Computed values

amorphous In-Ga-Zn oxide (In:Ga:Zn = 4:2:3), In atom (bonded to 4 O; to 5 O without the defect; 2.38 Å from the defect) at an O vacancy holding one H (charge -1; as H on metal; the missing O was bonded to 3 In and 1 Zn; nearest metals In at 1.9 Å, In at 2.2 Å, In at 2.2 Å, In at 2.4 Å and Zn at 2.9 Å) / HSE06 on r2SCAN geometries (remark: such values missed their lab check, which had only other elements; a learned potential made the glass; it may ionize in a larger cell; metals trap two of the electrons, and in HSE06 such forms are almost never as stable as charge +1) / ¹¹⁵In quadrupole coupling C_Q (eQV_zz/h): 177 MHz
amorphous indium gallium zinc oxide with an atomic ratio of In:Ga:Zn = 4:1:1, O atom (bonded to 2 In and 2 Ga at 1.93 to 2.18 Å), pristine structure from quench run 3 / HSE06 on r2SCAN geometries (remark: such values missed their lab check; a learned potential made the glass) / electric quadrupole coupling constant C_Q of the O-17 nucleus: -3.50 MHz
freestanding (110)-oriented tetragonal Hf0.5Zr0.5O2 (P42/nmc) thin film with a thickness of 3 cation layers, indexing cell: 3.6 × 3.6 × 5.2 Å, cation order: alternating Hf/Zr planes, adsorbates: none / r2SCAN+rVV10 (remark: not checked against measurements; the film left that phase as it relaxed, and what it became depends on the search) / average surface M–O_2c bond length: 2.02 Å / mean Bader charge qB of μ_2-O at the surface: -1.27 e / average surface M–O_3c bond length: 2.10 Å / mean Bader charge qB of μ_3-O at the surface: -1.32 e
gaseous IrO2(OH)⁻, doublet, anion of: hydroxodioxoiridium / ωB97X-D3(BJ) / smallest iridium–oxygen internuclear separation (central atom to ligand): 1.732 Å / longest center-to-ligand Ir–O distance: 1.926 Å / smallest ∠(O–Ir–O): 117 ° / maximum O-Ir-O angle: 126 °
ZrO2 (Pca2₁) doped with Ti at 6.25% of the cation sublattice, Zr30Ti2O64 SQS (one configuration), (001) film strained biaxially by +2%, collective polarization reversal, anions crossing the cation planes, Pbcm-mediated / r2SCAN+rVV10 (remark: not checked against measurements) / switching barrier Eb: 140.1 meV per formula unit / energy of the switched state referenced to the as-built state, dopants staying on the same sites: 0.2 meV per formula unit / Psp (half the switching charge along c): 74.8 μC/cm²
2H-WSe2 (P63/mmc), interstitial Si / r2SCAN+rVV10 with HSE06 band edges (remark: a lower state may be missing; a charge may not be stable) / (0/-) thermodynamic transition level above the valence band edge: 0.78 eV / (0/-) thermodynamic transition level below the conduction band edge: 0.72 eV / (-/2-) thermodynamic transition level above the valence band edge: 0.87 eV / (-/2-) thermodynamic transition level below the conduction band edge: 0.63 eV
ZrO2, polar orthorhombic phase (Pca21), (111) film at -3% in-plane biaxial strain, single-domain switching, cross-plane oxygen motion through Pbcm / r2SCAN+rVV10 (remark: not checked against measurements) / switching barrier Eb: 98.9 meV per formula unit / Psp (half the switching charge along c): 63.1 μC/cm² / spontaneous polarization Ps perpendicular to the film plane: 38.1 μC/cm²
Ga-substituted m-phase Hf0.5Zr0.5O2 (P21/c) with a Ga cation fraction of 6.25% and a compensating O-vacancy fraction of 1.56%, polar-phase (001) in-plane lattice, ε∥ = +2%, this phase in its lowest-energy epitaxial orientation, single quasirandom Hf15Zr15Ga2O63 supercell / r2SCAN+rVV10 / V per cation: 34.66 Å^3 / in-plane film stress, averaged over the two in-plane directions (tensile > 0): 0.4 GPa
reaction of aqueous HF2⁻ with SiH(SiH3)2-Br (a cluster model of Si after halogen etching) that breaks the Si-Br bond, associative pathway, 3 additional explicit waters, etchant concentration 1 mol/L / ωB97M-V/C-PCM//B3LYP-D4 (remark: this method missed its lab check) / ΔG‡ at 25 °C (maximum rise in G from the reactants or any prior minimum): 75.6 kJ mol⁻¹ / log10 of the Eyring rate constant per bond (s⁻¹) at 25 °C and 1 M etchant: -0.4
reaction of [Zr(OH)4(H2O)2] with NO3⁻ and H⁺ in water to give [Zr(NO3)(OH)3(H2O)2] and H2O, ligand, in any protonation state: nitrate / ωB97M-V/SMD//B3LYP-D4 with 12 explicit outer waters plus a DLPNO-CCSD(T) correction found without them (remark: not checked against measurements, and ωB97M-V/SMD's mean absolute error on binding constants is 1.8 log units) / decimal logarithm of the equilibrium constant K at 25 °C: 2.0
an isolated pair of neutral Ag atoms, lowest electronic state found, relative to the separate atoms / scalar-relativistic LDA (remark: not checked against measurements) / two-body interaction energy at 0.8 Å separation: 596.5 eV / two-body interaction energy at 0.9 Å separation: 369.5 eV / two-body interaction energy at 1 Å separation: 238.0 eV / two-body interaction energy at 1.1 Å separation: 154.4 eV / two-body interaction energy at 1.2 Å separation: 100.5 eV / two-body interaction energy at 1.3 Å separation: 64.96 eV
loss of O⁻ from gaseous COCl2⁻ to give CCl2 / ωB97M-V//ωB97X-D3(BJ) (remark: not checked against measurements) / ΔE_diss(0 K): 6.91 eV
tetragonal (P42/nmc) HfO2 with Be on 3.12% of the cation sites and compensating vacancies on 1.56% of the O sites, clamped to the polar phase's (111) plane at +2% biaxial strain, in its own lowest orientation, one quasi-random Hf31BeO63 cell / HSE06 on r2SCAN+rVV10 geometries (remark: not checked against measurements; the tetragonal cell is distorted, and is tetragonal only on average) / calculated electronic band gap (counting any defect levels): 6.09 eV
polar orthorhombic (Pca21) HfO2, (101) film at 0% biaxial strain, uniform polarization reversal through the tetragonal structure / r2SCAN+rVV10 / transition-state cell volume normalised by the number of cation sites: 33.03 Å^3 / calculated electronic band gap (at the transition state): 5.27 eV
α-cristobalite SiO2(101) with 4.9 single silanols per nm², band of the Mo-C stretch of C bonded to Mo and O (the lower in wavenumber of 2 such; one mode per cell) at the reacting site after the step Mo(CO)6 → Mo(CO)5* + CO, 1.6 nm² cell / rev-vdW-DF2 (remark: such values missed their lab check in r2SCAN+rVV10; the product may have lower forms) / harmonic normal-mode frequency: 412 1/cm
wurtzite AlN with Ca on 25% of the cation sites and Si on 25% of the cation sites, stress-free, one quasi-random Al24Ca12Si12N48 cell, single domain / r2SCAN+rVV10 (remark: not checked against measurements; functionals disagree widely) / piezoelectric tensor component e33: 1.00 C/m2
clean Si(111)-2×2 with adatoms, band of the wag of SiH2 bonded to Cl and Si (one mode per cell) at the reacting site after the step SiH2Cl2(g) → SiH2Cl* + Cl* (at an adatom and the nearest rest atom (bare Si and bare Si)), cell area 1.5 nm² / DFT-PBEsol (remark: the product may have lower forms) / harmonic normal-mode frequency: 749 1/cm
Cu (111), bare, reaction C2H5O* → C2H5* + O* at a full inhibitor layer of ethanol (bound by EtOH → C2H5O* + ½ H2; 4.7 per nm²), 1.48 nm² supercell / RPBE//r2SCAN+rVV10 (remark: r2SCAN+rVV10 missed its lab check on layers' densities and losses) / ΔE‡: 1.69 eV
Ga2O3 (amorphous), Ga atom (bonded to 5 O at 1.81 to 2.04 Å), pristine structure from quench run 2 / DFT-r2SCAN (remark: such values missed their lab check; a learned potential made the glass) / gallium-71 quadrupolar coupling C_Q: -26.9 MHz / ηQ: 0.53
Al adatom on free-standing h-BN monolayer with one 90°-rotated bond (Stone-Wales defect), relaxed adsorption geometry, approach from above / r2SCAN+rVV10 (remark: this method missed its lab check; the atom heals the defect) / height relative to the layer mid-plane (negative below): 1.57 Å
2H-tungsten disulfide, Ti substituting for W / G0W0@r2SCAN + r2SCAN+rVV10 relaxation energies (remark: less sure for a partly filled d or f shell; not converged with the cell's size; not checked against measurements) / (0/-) thermodynamic transition level above the valence band edge: 0.34 eV / (-/2-) thermodynamic transition level above the valence band edge: 0.86 eV
CH2CH(CH2)OH adsorbed on Ir(111) / RPBE//rev-vdW-DF2 (remark: the same calculation in rev-vdW-DF2 missed its lab check) / formation energy E_f with respect to gaseous CH4, H2O and H2: 3.47 eV
Y-substituted m-phase ZrO2 (P21/c) with an Y cation fraction of 6.25% and a compensating O-vacancy fraction of 1.56%, polar-phase (001) in-plane lattice, ε∥ = -1%, this phase in its lowest-energy epitaxial orientation, single quasirandom Zr30Y2O63 supercell / DFT-r2SCAN (remark: not checked against measurements) / minimum pseudocubic lattice parameter: 5.037 Å / middle pseudocubic lattice parameter: 5.243 Å / longest cell edge in the pseudocubic setting: 5.382 Å
reaction CH2CHO* + O* → CH2CO* + OH* on the Mo(110) surface / optB88-vdW//rev-vdW-DF2 (remark: the same calculation in rev-vdW-DF2 missed its lab check) / activation barrier from reactants adsorbed at infinite separation: 1.66 eV
C2H4O3(aq) ⇌ H⁺(aq) + C2H3O3⁻(aq), ligand, in any protonation state: glycolate / r2SCAN-D4/SMD//B3LYP-D4 with no outer waters and a literature proton hydration energy (remark: the same calculation in ωB97M-V/SMD missed its lab check; the method's mean absolute error on like measurements is 3.4 log units) / negative base-10 logarithm of the acid dissociation constant at 25 °C: 4.8
the gas-phase dissociative ionization e⁻ + InOI → InI⁺ + O + 2 e⁻ / PBE0-D3(BJ)//ωB97X-D3(BJ) (remark: not checked against measurements) / 0 K thermochemical limit for the reaction: 10.92 eV
adsorbed C6H6 on Ni(111) / optB88-vdW//rev-vdW-DF2 (remark: the same calculation in rev-vdW-DF2 missed its lab check) / adsorption energy E_ads (negative = bound): -1.63 eV / E_f (vs. CH4(g), H2(g)): 4.65 eV
CH3F adsorbed on the Si-terminated CoSi2(111) surface / RPBE//rev-vdW-DF2 (remark: the same calculation in rev-vdW-DF2 missed its lab check) / adsorption energy E_ads (negative = bound): 0.07 eV / formation energy E_f with respect to gaseous CH4, HF and H2: 1.28 eV
bare TiN(100) slab, SiH2I2 adsorbed on a full inhibitor layer of butanethiol (bound by BuSH → C4H9S* + ½ H2; 5.6 per nm²), less one molecule per cell,, 1.78 nm² supercell / rev-vdW-DF2//r2SCAN+rVV10 (remark: not checked against measurements; the reference layer relaxed to a lower form) / molecular adsorption energy, E(surface + molecule) − E(surface) − E(molecule): -0.38 eV
indium zinc oxide (amorphous, 1 In per 3 Zn), In atom (bonded to 5 O; 2.03 Å from the defect) at an O vacancy (charge +2; the missing O was bonded to 3 In and 1 Zn; nearest metals In at 2.0 Å, In at 2.2 Å, In at 2.6 Å, Zn at 2.8 Å and Zn at 2.9 Å) / HSE06 on r2SCAN geometries (remark: such values missed their lab check, which had only other elements; a learned potential made the glass; includes a lasting rearrangement of the glass) / ¹¹⁵In quadrupole coupling C_Q (eQV_zz/h): -334 MHz
carbon (C) (Fd-3m, no. 227), O in an interstitial position, neutral charge state / HSE06 (partly with r2SCAN force constants) + T-matrix and Boltzmann transport (remark: the same calculation in r2SCAN missed its lab check; from a small supercell, whose images affect the defect strongly) / lattice contribution to the thermal conductivity at 300 K with 1 × 10¹⁷ defects per cm³: 2610 W/(m·K) / κph (T = 300 K, n_def = 1 × 10¹⁸ cm⁻³): 2550 W/(m·K) / kL (300 K, defect conc. 1e19 cm⁻³): 2110 W/(m·K) / phonon thermal conductivity at 300 K and a defect density of 1 × 10²⁰ cm⁻³: 1100 W/(m·K) / lattice thermal conductivity (LTC) with 1 × 10^21 defects/cm^3 at T = 300 K: 397 W/(m·K)
SiCl2 + SiH3⁺ product channel in the gas-phase dissociation of Si(SiH3)Cl2⁺ / ωB97M-V//ωB97X-D3(BJ) (remark: not checked against measurements) / ΔE_diss(0 K): 2.23 eV